Calculated properties

| Formula | Symmetry | Case | Functional | Remark | Magnetic moment per atom [μB/atom] | lab value |
|---|---|---|---|---|---|---|
| Li2NiFe | P4mm | - | DFT-LDA | - | 0.63 | - |
| FeMg4STe4 | I-4 | - | DFT (r2SCAN) | - | 0.40 | - |
| Gd5Pb3C | P-6c2 | - | PBE+U | - | 2.45 | - |
| Co2Ni3 | Cmmm | - | AM05 | - | 1.05 | - |
| FePtCo4 | Pmm2 | - | OFR2 | - | 1.65 | - |
| Zr2TiVS8 | P-3m1 | at 1 GPa | rev-vdW-DF2 | - | 0.09 | - |
| AgRuCa2O6 | R3 | - | HLE16 | - | 0.10 | - |
| Cs2FeF6 | P-3m1 | spins alternating (0001) planes | DFT (r2SCAN) | - | 0.11 | - |
| Co4Ti3 | I4/mmm | - | GAM | - | 0.76 | - |
| MnSn2 | I4/mcm | +2.4% uniaxial strain along [001] | SCAN | - | 0.83 | - |
| Ni2CuIO6 | R3 | - | DFT (PBEsol) | - | 0.20 | - |
| MgFe6As4 | P-6m2 | - | AM05 | - | 0.28 | - |
| Mo2Y5O12 | C2/m | uniaxial strain ε = +3% along [100] | DFT (r2SCAN) | - | 0.05 | - |
| Ir3Pd3Cr2 | Fmmm | - | DFT (r2SCAN) | - | 0.52 | - |
| CdVBr4 | C2/m | magnetic ordering: UUD | rVV10 | - | 0.17 | - |
| RuCa2LiO6 | I4/m | uniaxial strain ε = -0.8% along [110] | r2SCAN+D3(BJ)-ATM | - | 0.10 | - |
| Ru2Co7Y3 | R-3m | - | r2SCAN+rVV10 | - | 1.07 | - |
| Fe3Pd2Co3 | P3m1 | lattice fixed to that of Co3Pd2Ge3 | r2SCAN+rVV10 | - | 1.95 | - |
| MnMgRb2F6 | P4/mmm | - | DFT (PBEsol) | not the ground state | 0.50 | - |
| Mg5FeY3 | P-62m | - | hybrid DFT (HSE06) | not the ground state | 0.38 | - |
| Sn2V2S5Se3 | Pm | - | DFT-LDA | - | 0.11 | - |
| FeMoSrP2 | I-4m2 | parallel (FM) spin order | DFT (PBEsol) | - | 0.40 | - |
| Co2B | I4/mcm | +2.4% biaxial strain in the (001) plane, other dimensions held | hybrid DFT (HSE06) | - | 1.07 | unstrained Co2B (I4/mcm): saturation moment per atom 0.507 μB (printed per 3d atom) |
| RuScCa2O6 | C2/m | lattice fixed to that of Sr2ScRuO6 | hybrid DFT (HSE06) | - | 0.30 | - |